Simulation summary

Q: What does r2SCAN+rVV10 give for Co4Se4BrCl3 [P1]?
A: The average bond length from Cl to its 3 closest atoms is 2.362 angstrom.